Computed values

CuAlO₂ (dopant: Mg, doping density: 10^17.5/cm³, growth: 1100 °C at anion share 1 and Cu share 1) by r2SCAN (remark: in holes, at the solubility limit) -> log10 of the doping limit per cm³ 20.69
GaP, doped with 10^18.1 cm⁻³ C, grown at 900 °C with anion share 0 and 10^−2 bar of hydrogen, annealed at 500 °C by r2SCAN (remark: in holes, at the solubility limit) -> log10 of the doping limit per cm³ 16.52
Cu₂O doped to 10^15 cm⁻³ with nitrogen and grown at 950 °C with the anion chemical potential a fraction 1 of the way from the anion-poor to the anion-rich limit by r2SCAN (remark: in holes, at the solubility limit) -> log10 of the doping limit per cm³ 20.35
350 °C-annealed GaSb with an AlSb content of 40% and zinc doping of 10^18.9 cm⁻³ (growth conditions: 440 °C, anion share 0.5, 10^−3 bar hydrogen) by HSE (33% exact exchange) defect energies in mass action (remark: in holes, at the solubility limit) -> log10 of the doping limit per cm³ 19.97